First-principles data

| formula | symmetry | system | method | result |
|---|---|---|---|---|
| monoclinic SiGe₅N₈ | Pm | - | DFT (PBEsol) | calculated energy gap 2.31 eV |
| KTlCrO3 | Cmcm | - | PBE+U | E_form -1.66 eV/atom |
| cubic CaCu₅ | F4̄3m | - | MACE-MPA-0 (machine-learned potential) | E_form -0.05 eV/atom |
| spinel zinc rhodate | - | - | DFT (PBEsol) | E_form -0.97 eV/atom |
| hexagonal LaYV₈B₂ | P6/mmm | - | DFT (PBE) | unit-cell edge length a 5.516 Å; unit-cell edge length c 7.078 Å |
| orthorhombic Ti₁₀Ge₅Si | Amm2 | +2% biaxial strain in the (100) plane | DFT (PBE) | calculated energy gap 0.00 eV |
| hexagonal LaPd₅ | P6/mmm | - | rev-vdW-DF2 | density of electronic states g(E) within roughly 0.2 eV on either side of the Fermi level 0.820 states/eV per atom |
| vacancy-ordered double perovskite potassium hexachlorotitanate(IV) | - | - | revPBE | calculated energy gap 2.14 eV |